First-principles data

Calculations on an O atom (bonded to 2 In and 2 Zn; to 2 In and 1 Zn without the defect; 2.98 Å from the defect) at an O vacancy holding one H (charge -1; as H on metal; the missing O was bonded to 1 In, 1 Ga and 2 Zn; nearest metals Ga at 1.2 Å, Ga at 1.7 Å, Ga at 2.8 Å, Zn at 3.0 Å and In at 3.3 Å) in amorphous InGaZnO4 (cooled at 3 K/ps) with HSE06 on r2SCAN geometries (remark: such values missed their lab check; a learned potential made the glass; it may ionize in a larger cell; metals trap two of the electrons, and in HSE06 such forms are almost never as stable as charge +1) yield a ¹⁷O C_Q of 2.88 MHz.